First-principles data

Compound & Symmetry & Method & Elastic stiffness c13 [GPa] & Elastic stiffness c33 [GPa] & Elastic stiffness c44 [GPa] \\
\hline
HfSiC$_{2}$ & P6$_{3}$mc & r2SCAN meta-GGA & 122.0 & 283.1 & 37.93 \\